Calculated properties

- MnIr2Zn (No. 166): DFT (PBEsol) volume 13.3 A^3/atom
- HfVSn3S10 (P3m1): DFT-LDA net magnetization 0.07 Bohr magnetons per atom
- ordered Ta0.5Nb0.5C (No. 10), P4/mmm configuration: r2SCAN meta-GGA density of electronic states g(E) within roughly 0.4 eV on either side of the Fermi level 0.327 states/eV per atom, energy relative to the P2/m ordering 2.617 meV/atom
- Mg4AuCu2Al (No. 12): DFT (PBEsol) formation energy from the elements -0.17 eV/atom
- ZrPtNi3Pd (No. 9): PET-OMat-S (machine-learned potential) incompressibility 191 GPa
- Al2PN (No. 38): r2SCAN meta-GGA theoretical E_gap 0.61 eV
- rock-salt ZrC (Fm-3m): DFT (PBEsol) density of electronic states g(E) within roughly 0.2 eV on either side of the Fermi level 0.152 states/eV per atom, ⟨v_F⟩ 5.629 10⁵ m/s
- WS3 (No. 113): DFT (PBEsol) formation energy from the elements -0.05 eV/atom
- WO2 (No. 160): r²SCAN+rVV10 theoretical E_gap 1.09 eV
- InGaSbAs (No. 8): r2SCAN meta-GGA lattice parameter a 14.37 Å, unit-cell edge length b 4.329 Å, unit-cell parameter c 7.502 Å, density 5.509 g/cm3, average nearest-neighbour interatomic distance 2.574 Å, conventional-cell β 100.1 deg
- BaPbAu2As2 (P-3m1), +1.6% biaxial strain in the (11-20) plane, other dimensions held: DFT (PBEsol) theoretical E_gap 0.00 eV
- Ti3PbO (No. 63): PBEsol+DMFT theoretical E_gap 0.00 eV
- Sr4Sb2S (No. 139): r2SCAN meta-GGA volume 37.1 A^3/atom
- AgYTe2 (No. 122): HSE06 hybrid DFT average electron effective mass 0.92 mₑ
- In2SnI4 (No. 12): PET-OMat-S (machine-learned potential) (remark: without LO-TO splitting) maximum zone-center phonon frequency (no LO-TO splitting) 105 cm-1
- Y2FeAu (P4/mmm): LDA+SOC (remark: doubtful) density of electronic states g(E) within roughly 0.2 eV on either side of the Fermi level 0.708 states/eV per atom, maximum site-projected spin moment 0.027 μB
- BaPtGe (No. 198), (001) in-plane biaxial strain of -2%: DFT (PBEsol) density of electronic states g(E) within roughly 0.4 eV on either side of the Fermi level 0.291 states/eV per atom, E(ε) − E(0) 5.490 meV/atom, average of the two in-plane principal stresses (tension taken as positive) -1.655 GPa
- Fe4NiGa2 (No. 166), under biaxial strain of +1.5% in the (0001) plane, other dimensions fixed: optB88-vdW density of electronic states g(E) within roughly 0.2 eV on either side of the Fermi level 0.504 states/eV per atom, degree of spin polarisation around E_F 4.03 %, maximum site-projected spin moment 2.193 μB
- Pd2GeSi (P21): r2SCAN meta-GGA formation energy from the elements -0.31 eV/atom
- Zr2IrCo (No. 123): PBEsol+SOC density of electronic states g(E) within roughly 0.2 eV on either side of the Fermi level 0.900 states/eV per atom, maximum site-projected spin moment 1.106 μB, maximum absolute site-resolved orbital moment m_orb 0.065 μB
- YAgSSe (No. 4): r2SCAN meta-GGA volume 23.2 A^3/atom
- LiNbO3-type MgTiO3, (0001) in-plane biaxial strain of -1%: DFT (PBEsol) average electron effective mass 1.79 mₑ
- CaCrF6 (R-3): r²SCAN-L maximum site-projected spin moment 1.843 μB
- Hf5RhRu4 (No. 123): MACE-MPA-0 (machine-learned potential) C44 67.16 GPa, Poisson's ratio ν_H in the Hill approximation 0.325, polycrystalline longitudinal sound velocity 4.573 km/s, transverse sound velocity v_t of the polycrystalline aggregate 2.330 km/s, θ_D from the mean sound velocity 301.4 K